First-principles data

formula	theory	remark	result
MgPSe3(0001) with a Cs2TeBr6(111) overlayer	r2SCAN+rVV10	-	interface separation energy 0.247 J/m²; shortest nearest-neighbour distance across the interface 3.85 Å; interface dipole -0.0962 eV
SnO(001) with an YCuS2(101) overlayer	r2SCAN+rVV10	-	interface separation energy 0.480 J/m²; shortest nearest-neighbour distance across the interface 2.58 Å; interface dipole 0.584 eV
TiH2(101) with a Na(110) overlayer	r2SCAN+rVV10	-	interface separation energy 0.863 J/m²; shortest nearest-neighbour distance across the interface 2.23 Å; ΔΦ (Na relative to TiH2) -1.15 eV
MgF2(101) with a LuIr2(111) overlayer	r2SCAN+rVV10	this method failed a lab check: work of separation	interface separation energy 1.24 J/m²